Computed values

| Compound | System | Theory | Remark | Result |
|---|---|---|---|---|
| formation of [Mo(C$_2$H$_4$NO$_2$)(H$_2$O)$_4$]²⁺ and 2 H$_2$O from [Mo(H$_2$O)$_6$]³⁺ and C$_2$H$_4$NO$_2$⁻ in aqueous solution | ligand, in any protonation state: glycinate | ωB97M-V/SMD//B3LYP-D4 with 12 explicit outer waters | this method missed its lab check; the method's mean absolute error on like measurements is 2.5 log units | log10 K$_{assoc}$ at T = 25 °C 9.0; standard molar Gibbs energy of reaction at 25 °C -51.2 kJ mol⁻¹ |
| aqueous equilibrium [Al(C$_3$H$_2$O$_4$)$_2$(H$_2$O)$_2$]⁻ + C$_3$H$_2$O$_4$²⁻ ⇌ [Al(C$_3$H$_2$O$_4$)$_3$]³⁻ + 2 H$_2$O | ligand, in any protonation state: malonate | LC-ωPBE-D3(BJ)/SMD//B3LYP-D4 with no outer waters | the same calculation in ωB97M-V/SMD missed its lab check; the method's mean absolute error on like measurements is 10.4 log units | log10 K$_{assoc}$ at T = 25 °C 12.9 |
| ligand substitution in water ([Au(C$_2$O$_4$)(H$_2$O)$_2$]⁺ + C$_2$O$_4$²⁻ ⇄ [Au(C$_2$O$_4$)$_2$]⁻ + 2 H$_2$O) | ligand, in any protonation state: oxalate | ωB97M-V/SMD//B3LYP-D4 with 12 explicit outer waters plus a DLPNO-CCSD(T) correction found without them | the same calculation in ωB97M-V/SMD missed its lab check; the method's mean absolute error on like measurements is 2.3 log units | log10 K$_{assoc}$ at T = 25 °C 9.4 |
| reaction [Pt(C$_3$H$_2$O$_4$)(H$_2$O)$_2$] + C$_3$H$_2$O$_4$²⁻ ⇌ [Pt(C$_3$H$_2$O$_4$)$_2$]²⁻ + 2 H$_2$O in aqueous solution | ligand, in any protonation state: malonate | ωB97M-V/SMD//B3LYP-D4 with 12 explicit outer waters plus a DLPNO-CCSD(T) correction found without them | the same calculation in ωB97M-V/SMD missed its lab check; the method's mean absolute error on like measurements is 2.3 log units | log10 K$_{assoc}$ at T = 25 °C 7.2 |